Computed values

r2SCAN meta-GGA run on Ni4TiGe3O12 [R-3] finished: largest local moment = 1.64 Bohr magnetons, saturation magnetization = 0.00 T, ferromagnetic stabilization energy relative to the lowest competing magnetic order = -4 meV per magnetic atom
r2SCAN meta-GGA run on Sc6Hf7Ti3AsTe31 [P3m1], (0001) surface finished: specific surface energy = 0.07 J m⁻²
r2SCAN meta-GGA run on N1 O1 Ti2 [P6̄2m, hexagonal] finished: computed bandgap = 0.00 eV
the study of a defect (r²SCAN, against HSE06's band edges, with one trapped carrier's self-interaction removed) run on O2 Sr1 [Immm, orthorhombic], Rb substituting for Sr (Rb_Sr) finished: formation energy of the defect with the Fermi level at mid-gap, under growth conditions that favour it = -0.25 eV
r²SCAN+rVV10 run on cubic perovskite BaGeO3 [Pm-3m], (221) surface finished: specific surface energy = 1.26 J m⁻²
r²SCAN+rVV10 run on Cd30 Hg4 Te1 [P3, trigonal] finished: E_form = 0.00 eV atom⁻¹
r2SCAN meta-GGA run on Ba1 O9 Si4 [C2/m, monoclinic], (100) surface plane finished: ionisation energy = 5.08 eV
r²SCAN+rVV10 run on HgTe4 [P3121] finished: bulk modulus B0 = 24 GPa